Relaxed structures from a DFT study of P on As's site at the As core of the 90° Shockley partial in GaAs (F-43m)

They can include metastable forms and reference structures, such as a clean host or a free molecule. Learned potentials proposed many of the starting structures, and made any amorphous part.

The defect in the dipole's cell (As287Ga288P), relaxed in r2SCAN:
576
Lattice="19.6274 -19.6999 0.0151 21.968 19.6999 -0.0305 0 0 16.0337" pbc="T T T"
As 20.431 -16.825 0.01
Ga 22.723 -15.996 0.01
As 15.68 -13.529 0.01
As 22.624 -13.538 0.007
Ga 18.003 -12.708 0.011
As 10.981 -10.25 0.021
As 17.97 -10.248 0.008
Ga 20.291 -9.433 0.006
As 20.326 -6.975 0.006
As 27.208 -6.983 -0.001
Ga 22.643 -6.152 0.002
Ga 29.513 -6.189 0.018
Ga 8.596 -6.114 0.017
Ga 15.705 -6.138 0
As 36.225 -3.795 -0.01
As 8.503 -3.658 0.017
As 22.765 -3.692 0
As 29.58 -3.726 0.011
Ga 3.808 -2.865 0.014
Ga 18.193 -2.867 0
Ga 25.084 -2.862 -0.007
As 18.537 -0.423 0
Ga 1.101 0.416 0.021
As 35.447 2.829 0.003
As 21.143 2.872 -0.005
As 14.36 3 -0.01
Ga 23.472 3.709 -0.007
Ga 37.759 3.714 -0.013
Ga 16.642 3.75 -0.001
As 30.602 6.106 0.032
As 16.71 6.186 0.005
As 23.582 6.164 -0.003
Ga 19.003 6.991 -0.002
Ga 25.911 6.978 0.002
Ga 32.938 6.961 -0.001
As 12.132 9.409 -0.013
As 19.022 9.437 0.003
As 25.947 9.438 -0.002
Ga 14.427 10.204 0.026
Ga 21.319 10.265 -0.006
Ga 28.273 10.262 0.011
As 21.279 12.72 -0.01
As 28.246 12.726 -0.006
Ga 16.686 13.463 -0.008
Ga 23.582 13.544 -0.012
As 23.471 15.999 -0.022
Ga 18.846 16.798 -0.018
As 3.443 -0.415 0.077
Ga 7.907 0.397 0.058
Ga 30.589 3.621 0.087
As 14.402 12.644 0.069
Ga 31.884 -2.95 0.231
Ga 13.89 0.617 0.268
P 32.464 -0.638 0.732
Ga 11.645 0.607 1.302
As 34.662 -0.617 1.714
Ga 12.18 -6.048 1.943
As 12.242 -3.566 1.851
As 28.809 -0.478 1.936
Ga 24.33 0.427 1.932
As 10.97 2.929 1.894
Ga 8.703 7.009 1.944
As 16.982 -16.814 2.011
Ga 19.288 -15.984 2.016
As 19.171 -13.532 2.012
As 26.045 -13.507 1.988
Ga 14.472 -12.742 2.016
Ga 21.477 -12.714 2.009
As 14.467 -10.26 2.009
As 21.441 -10.259 2.007
As 28.305 -10.259 1.988
Ga 30.614 -9.51 2
Ga 9.818 -9.386 2.03
Ga 16.803 -9.431 2.014
Ga 23.743 -9.433 2.006
As 30.603 -7.081 2.007
As 16.842 -6.963 2.019
As 23.771 -6.981 2.004
As 9.829 -6.895 2.016
Ga 19.179 -6.151 2.012
Ga 26.076 -6.174 2
As 5.023 -3.669 2.026
As 19.308 -3.691 2.016
As 26.17 -3.717 1.996
Ga 35.092 -3.034 2.003
Ga 21.645 -2.857 2.001
Ga 28.473 -2.933 2.009
Ga 14.686 -2.808 1.978
As 21.976 -0.409 1.984
Ga 17.503 0.411 2.031
Ga 39.267 0.433 1.971
As 4.237 2.871 1.999
As 17.717 2.869 2.004
As 24.638 2.875 1.986
Ga 34.153 3.577 2.003
Ga 20.02 3.699 2.003
Ga 27.009 3.672 1.995
Ga 6.492 3.752 1.96
Ga 13.212 3.818 1.968
As 27.089 6.141 2
As 34.102 6.077 1.994
As 13.27 6.237 2.001
As 20.128 6.154 2.003
Ga 29.437 6.944 2.042
Ga 15.574 6.984 2.01
Ga 22.435 6.988 2.002
As 15.58 9.42 2.026
As 22.471 9.446 2.001
As 29.464 9.432 2.015
Ga 17.869 10.24 2.008
Ga 24.786 10.272 2.001
As 17.83 12.687 2.007
As 24.76 12.733 1.996
Ga 20.114 13.523 1.996
Ga 27.079 13.57 2.001
As 20.002 15.977 1.984
Ga 22.282 16.817 1.981
As 21.952 19.273 1.985
Ga 32.884 -6.299 2.111
Ga 7.345 -2.791 2.064
As 15.213 -0.398 2.06
Ga 4.645 0.423 2.065
As 31.716 2.753 2.128
As 32.844 -3.866 2.24
As 7.029 -0.338 2.202
Ga 31.079 0.358 2.382
As 11.756 -0.361 3.632
Ga 11.193 -2.749 3.912
As 38.061 -0.429 3.908
Ga 27.664 0.405 3.892
Ga 35.674 0.416 3.874
Ga 9.858 3.8 3.923
As 9.846 6.232 3.941
As 20.439 -16.823 4.018
Ga 22.732 -15.995 4.021
As 15.676 -13.542 4.015
As 22.619 -13.545 4.014
Ga 18 -12.718 4.014
Ga 24.91 -12.723 4.007
As 10.982 -10.261 4.026
As 17.972 -10.259 4.013
As 24.866 -10.276 4.007
Ga 27.161 -9.48 3.997
Ga 13.305 -9.385 4.005
Ga 20.292 -9.44 4.011
As 20.33 -6.983 4.01
As 27.159 -7.045 4.005
As 13.325 -6.897 3.983
Ga 29.467 -6.334 4.012
Ga 22.643 -6.153 4.006
Ga 15.682 -6.107 4.02
Ga 8.674 -5.999 4.027
As 29.462 -3.919 3.999
As 36.23 -3.762 4.027
As 22.765 -3.697 4.002
As 15.78 -3.641 4.03
As 8.7 -3.492 4.031
Ga 3.783 -2.877 4.019
Ga 25.079 -2.874 3.996
Ga 18.163 -2.848 4.017
As 3.44 -0.423 4.017
As 25.361 -0.421 3.967
Ga 1.123 0.421 3.994
Ga 14.055 0.396 4.046
Ga 20.876 0.421 4.022
As 28.152 2.829 4.02
As 14.286 2.869 3.956
As 21.156 2.873 4.003
As 35.412 2.859 3.992
As 7.574 2.997 3.989
Ga 16.58 3.683 4.001
Ga 23.487 3.704 3.995
Ga 37.753 3.7 3.977
As 16.68 6.138 4.012
As 23.596 6.166 4
Ga 32.94 6.945 4.007
Ga 12.136 7.016 4.002
Ga 18.979 6.961 4.006
Ga 25.926 6.989 4.001
As 12.127 9.444 4.009
As 19.01 9.413 4.007
As 25.97 9.459 4.001
Ga 14.436 10.197 4.036
Ga 21.307 10.251 4.005
Ga 28.301 10.302 4.01
As 21.27 12.706 4
As 28.307 12.786 4
Ga 16.683 13.485 4.016
Ga 23.571 13.532 3.997
As 23.453 15.987 3.987
Ga 18.846 16.82 3.978
As 18.527 -0.405 4.075
Ga 30.575 3.596 4.125
As 30.6 6.087 4.069
As 14.417 12.628 4.076
Ga 31.67 -3.043 4.249
Ga 8.069 0.607 4.288
As 31.17 -0.637 4.744
Ga 10.308 0.598 5.327
As 28.869 -0.621 5.752
As 34.775 -0.481 5.928
Ga 39.24 0.42 5.926
As 10.94 2.921 5.905
As 16.957 -16.824 6.015
Ga 19.271 -15.996 6.02
As 19.161 -13.541 6.022
As 26.044 -13.505 6.025
Ga 14.509 -12.7 6.019
Ga 21.47 -12.724 6.02
As 21.432 -10.267 6.018
As 28.308 -10.262 6.002
As 14.486 -10.233 6.006
Ga 30.609 -9.485 6.03
Ga 9.818 -9.392 6.029
Ga 16.818 -9.422 6.015
Ga 23.734 -9.444 6.01
As 30.602 -7.055 6.039
As 16.856 -6.963 6.009
As 23.757 -6.994 6.013
As 9.829 -6.901 6.029
Ga 19.19 -6.151 6.013
Ga 26.061 -6.202 6.01
Ga 12.176 -6.05 6.007
As 26.131 -3.755 6.01
As 4.998 -3.7 6.015
As 19.32 -3.696 6.008
As 12.23 -3.564 6.005
Ga 28.43 -3.024 5.983
Ga 21.656 -2.863 6.008
Ga 35.076 -2.945 6.019
Ga 7.305 -2.811 6.014
As 21.996 -0.416 6.015
Ga 24.317 0.438 5.993
As 4.233 2.876 6.013
As 17.696 2.866 6.011
As 24.624 2.883 6.007
Ga 13.231 3.712 5.969
Ga 20.013 3.688 6.004
Ga 26.98 3.698 5.999
Ga 34.232 3.69 6.037
Ga 6.498 3.754 6.018
As 20.123 6.147 6.009
As 13.256 6.162 5.99
As 27.079 6.159 6.012
As 34.154 6.153 6.01
Ga 8.709 6.999 5.963
Ga 15.553 6.959 6.017
Ga 22.434 6.976 6.004
Ga 29.424 6.968 6.045
As 15.571 9.402 6.037
As 22.468 9.435 6.006
As 29.459 9.446 6.021
Ga 17.865 10.222 6.01
Ga 24.783 10.258 6.005
As 17.835 12.669 6.008
As 24.75 12.716 5.999
Ga 20.113 13.53 6.001
Ga 27.066 13.546 5.997
As 20 15.988 5.988
Ga 22.284 16.826 5.989
As 21.967 19.286 5.963
Ga 32.897 -6.293 6.094
Ga 14.642 -2.78 6.056
As 6.747 -0.402 6.094
Ga 4.467 0.413 6.055
Ga 17.327 0.42 6.071
As 32.865 -3.86 6.178
As 14.933 -0.33 6.197
As 31.907 2.82 6.152
Ga 32.547 0.438 6.454
As 10.197 -0.388 7.637
Ga 10.815 -2.774 7.912
As 25.516 -0.421 7.937
Ga 27.912 0.417 7.895
Ga 35.928 0.394 7.883
Ga 9.873 3.769 7.925
As 20.429 -16.825 8.027
Ga 22.722 -15.997 8.027
As 15.68 -13.53 8.027
As 22.623 -13.54 8.024
Ga 18.003 -12.708 8.028
Ga 24.906 -12.681 8.016
As 10.982 -10.25 8.038
As 17.97 -10.248 8.025
As 24.878 -10.237 8.016
Ga 13.316 -9.413 8.014
Ga 20.291 -9.433 8.022
Ga 27.182 -9.439 8.005
As 20.326 -6.974 8.023
As 27.201 -6.991 8.016
As 13.356 -6.941 7.99
Ga 22.644 -6.152 8.019
Ga 29.504 -6.202 8.036
Ga 8.596 -6.115 8.034
Ga 15.706 -6.138 8.017
As 36.225 -3.795 8.005
As 8.502 -3.659 8.034
As 15.834 -3.682 8.011
As 22.768 -3.691 8.017
As 29.561 -3.743 8.029
Ga 3.807 -2.865 8.031
Ga 18.194 -2.867 8.016
Ga 25.088 -2.862 8.009
As 18.538 -0.423 8.016
As 38.222 -0.436 7.966
Ga 1.098 0.415 8.038
Ga 20.859 0.422 7.998
As 35.444 2.829 8.02
As 7.629 2.878 7.999
As 21.144 2.871 8.012
As 28.188 2.857 7.982
As 14.36 3 8.007
Ga 23.474 3.708 8.009
Ga 37.756 3.713 8.005
Ga 16.641 3.752 8.016
As 30.604 6.105 8.048
As 9.84 6.203 7.961
As 16.709 6.187 8.022
As 23.583 6.163 8.014
Ga 12.138 6.977 7.992
Ga 19.003 6.992 8.014
Ga 25.913 6.976 8.018
Ga 32.94 6.961 8.016
As 12.132 9.409 8.004
As 19.021 9.439 8.018
As 25.947 9.437 8.015
Ga 14.428 10.204 8.044
Ga 21.318 10.265 8.01
Ga 28.274 10.259 8.027
As 21.278 12.721 8.007
As 28.247 12.724 8.011
Ga 16.685 13.463 8.008
Ga 23.581 13.544 8.004
As 23.469 16 7.994
Ga 18.846 16.799 7.997
As 3.441 -0.415 8.094
Ga 7.906 0.397 8.075
Ga 30.588 3.62 8.104
As 14.402 12.643 8.087
Ga 31.87 -3.017 8.237
Ga 13.889 0.617 8.285
As 32.425 -0.627 8.741
Ga 11.644 0.608 9.318
As 34.719 -0.617 9.756
As 12.242 -3.567 9.868
Ga 24.331 0.427 9.946
As 10.97 2.93 9.911
As 16.979 -16.815 10.029
Ga 19.286 -15.985 10.033
As 19.17 -13.533 10.029
As 26.045 -13.507 10.005
Ga 14.472 -12.742 10.033
Ga 21.477 -12.715 10.026
As 14.467 -10.26 10.026
As 21.44 -10.26 10.024
As 28.305 -10.26 10.005
Ga 30.614 -9.51 10.018
Ga 9.818 -9.387 10.047
Ga 16.803 -9.431 10.031
Ga 23.742 -9.434 10.023
As 30.604 -7.082 10.025
As 16.842 -6.963 10.035
As 23.77 -6.981 10.022
As 9.829 -6.896 10.033
Ga 19.18 -6.151 10.028
Ga 26.074 -6.175 10.018
Ga 12.18 -6.048 9.96
As 5.022 -3.67 10.043
As 19.309 -3.691 10.033
As 26.168 -3.717 10.015
Ga 35.101 -3.036 10.025
Ga 21.646 -2.857 10.017
Ga 28.472 -2.933 10.032
Ga 14.687 -2.808 9.995
As 28.798 -0.475 9.968
As 21.976 -0.409 9.999
Ga 17.503 0.412 10.046
Ga 39.265 0.432 9.991
As 4.237 2.871 10.015
As 17.718 2.869 10.02
As 24.639 2.874 10.003
Ga 34.155 3.577 10.026
Ga 20.02 3.699 10.019
Ga 27.011 3.671 10.014
Ga 6.492 3.752 9.977
Ga 13.212 3.819 9.985
As 27.089 6.14 10.017
As 34.102 6.077 10.012
As 13.27 6.238 10.018
As 20.128 6.155 10.019
Ga 8.703 7.008 9.961
Ga 15.573 6.985 10.028
Ga 22.435 6.988 10.018
As 15.579 9.421 10.045
As 22.471 9.446 10.017
As 29.464 9.43 10.032
Ga 17.869 10.24 10.025
Ga 24.786 10.272 10.017
As 17.829 12.687 10.024
As 24.759 12.733 10.012
Ga 20.113 13.524 10.013
Ga 27.078 13.569 10.017
As 20.001 15.978 10.001
Ga 22.281 16.817 9.998
As 21.951 19.273 10.004
Ga 32.888 -6.302 10.134
Ga 7.344 -2.791 10.08
As 15.213 -0.398 10.076
Ga 4.643 0.422 10.082
Ga 29.438 6.941 10.06
As 7.027 -0.339 10.219
As 31.71 2.772 10.158
As 32.85 -3.87 10.263
Ga 31.041 0.397 10.482
As 11.757 -0.361 11.649
Ga 11.193 -2.749 11.929
As 38.063 -0.429 11.934
Ga 27.645 0.407 11.917
Ga 35.677 0.416 11.897
Ga 9.858 3.8 11.94
As 20.438 -16.824 12.035
Ga 22.731 -15.995 12.038
As 15.676 -13.542 12.032
As 22.619 -13.545 12.031
Ga 18 -12.718 12.031
Ga 24.91 -12.723 12.024
As 10.982 -10.261 12.044
As 17.972 -10.259 12.03
As 24.866 -10.276 12.024
Ga 27.161 -9.479 12.014
Ga 13.305 -9.386 12.022
Ga 20.292 -9.441 12.028
As 20.329 -6.983 12.027
As 27.159 -7.045 12.022
As 13.325 -6.897 12
Ga 29.467 -6.334 12.029
Ga 22.642 -6.154 12.024
Ga 15.682 -6.108 12.037
Ga 8.674 -5.999 12.044
As 29.461 -3.918 12.02
As 36.234 -3.769 12.048
As 22.762 -3.698 12.019
As 15.78 -3.642 12.046
As 8.7 -3.492 12.047
Ga 3.782 -2.877 12.036
Ga 25.076 -2.875 12.015
Ga 18.163 -2.848 12.034
As 3.438 -0.423 12.035
As 25.348 -0.422 11.988
Ga 1.121 0.421 12.013
Ga 20.875 0.421 12.038
As 28.149 2.829 12.042
As 14.286 2.869 11.972
As 21.156 2.873 12.019
As 35.412 2.859 12.015
As 7.574 2.997 12.006
Ga 16.581 3.683 12.018
Ga 23.487 3.704 12.011
Ga 37.752 3.7 11.996
As 16.681 6.138 12.028
As 9.846 6.232 11.958
As 23.596 6.166 12.016
Ga 32.94 6.945 12.026
Ga 12.136 7.016 12.019
Ga 18.98 6.961 12.022
Ga 25.926 6.989 12.018
As 12.128 9.444 12.026
As 19.01 9.413 12.024
As 25.97 9.459 12.017
Ga 21.307 10.251 12.021
Ga 28.301 10.302 12.027
As 21.269 12.706 12.017
As 28.306 12.786 12.016
Ga 16.685 13.481 12.036
Ga 23.571 13.533 12.013
As 23.453 15.987 12.004
Ga 18.847 16.819 11.998
As 18.527 -0.405 12.091
Ga 14.056 0.395 12.063
As 30.598 6.091 12.094
Ga 14.435 10.198 12.057
As 14.417 12.629 12.101
Ga 30.573 3.601 12.16
Ga 31.668 -3.039 12.269
Ga 8.069 0.607 12.305
As 31.155 -0.636 12.811
Ga 10.308 0.598 13.343
As 28.845 -0.622 13.777
As 34.767 -0.485 13.947
Ga 39.239 0.419 13.949
As 10.94 2.921 13.921
As 16.958 -16.824 14.033
Ga 19.272 -15.996 14.037
As 19.161 -13.541 14.039
As 26.044 -13.504 14.042
Ga 14.507 -12.703 14.036
Ga 21.47 -12.724 14.037
As 21.432 -10.268 14.035
As 28.309 -10.26 14.019
As 14.484 -10.235 14.023
Ga 30.61 -9.483 14.047
Ga 9.818 -9.391 14.047
Ga 16.817 -9.423 14.032
Ga 23.734 -9.444 14.027
As 16.855 -6.964 14.026
As 23.756 -6.994 14.03
As 9.828 -6.9 14.045
Ga 19.189 -6.152 14.03
Ga 26.061 -6.204 14.028
Ga 12.176 -6.05 14.024
As 26.128 -3.757 14.028
As 4.998 -3.699 14.031
As 19.319 -3.696 14.025
As 12.23 -3.563 14.022
Ga 28.425 -3.026 14.005
Ga 21.654 -2.863 14.026
Ga 35.08 -2.946 14.035
Ga 7.305 -2.811 14.03
As 21.99 -0.417 14.034
Ga 24.307 0.439 14.014
As 4.233 2.877 14.03
As 17.696 2.865 14.028
As 24.621 2.884 14.025
Ga 13.231 3.711 13.986
Ga 20.013 3.687 14.02
Ga 26.977 3.7 14.019
Ga 6.499 3.755 14.035
As 20.123 6.147 14.025
As 34.152 6.149 14.029
As 13.256 6.161 14.007
As 27.078 6.161 14.03
Ga 8.709 7.001 13.98
Ga 15.553 6.957 14.034
Ga 22.433 6.976 14.021
As 22.468 9.435 14.023
As 29.457 9.45 14.039
Ga 17.867 10.22 14.028
Ga 24.783 10.258 14.021
As 17.837 12.667 14.027
As 24.75 12.717 14.016
Ga 20.114 13.529 14.019
Ga 27.066 13.547 14.014
As 20.002 15.988 14.007
Ga 22.284 16.826 14.007
As 21.966 19.286 13.984
As 30.604 -7.052 14.056
Ga 32.895 -6.279 14.117
Ga 14.642 -2.78 14.073
As 6.748 -0.401 14.111
Ga 4.468 0.413 14.072
Ga 17.327 0.42 14.088
Ga 34.228 3.684 14.058
Ga 29.421 6.973 14.066
As 15.573 9.4 14.056
As 32.863 -3.841 14.206
As 14.934 -0.33 14.213
As 31.91 2.797 14.186
Ga 32.542 0.405 14.547
As 10.198 -0.387 15.653
Ga 10.815 -2.774 15.929
Ga 27.899 0.417 15.911
Ga 35.917 0.392 15.896
Ga 9.873 3.769 15.941
Ga 24.907 -12.678 16.033
As 24.881 -10.234 16.033
Ga 13.315 -9.413 16.031
Ga 27.186 -9.433 16.022
As 13.356 -6.941 16.007
As 15.833 -3.682 16.028
As 25.508 -0.42 15.955
As 38.213 -0.437 15.988
Ga 20.857 0.423 16.017
As 7.629 2.878 16.015
As 28.187 2.857 16
As 9.841 6.203 15.978
Ga 12.138 6.977 16.009
